We ran r2SCAN+rVV10 on a hexagonal NdGa₂(101̄1)/tetragonal NbP(101) junction and found that its work per unit area to separate the interface into two free surfaces is 2.26 J/m², its minimum interfacial distance is 2.34 Å and its ΔΦ (NdGa₂ relative to NbP) is -0.56 eV. When Pd(001)/baddeleyite-structured ZrO₂(001) is calculated with r2SCAN+rVV10 (remark: this method failed a lab check: a work of adhesion's change between two substrates), the reversible work per unit area to separate the interface into two free surfaces is 1.46 J/m², the adhesion energy Wad (capped at twice the metal's surface energy) is 1.46 J/m² and the θc is 108 °. When a hexagonal CrSb(0001)/orthorhombic BaSiO₃(001) junction is calculated with r2SCAN+rVV10 (remark: this method failed a lab check: work of separation), the work per unit area to separate the interface into two free surfaces is 0.93 J/m². We ran r2SCAN+rVV10 on Ni(111)/AlF₃(101̄0) (remark: this method failed a lab check: a work of adhesion's change between two substrates) and found that its reversible work per unit area to separate the interface into two free surfaces is 0.26 J/m², its adhesion energy Wad (capped at twice the metal's surface energy) is 0.26 J/m² and its θc is 153 °.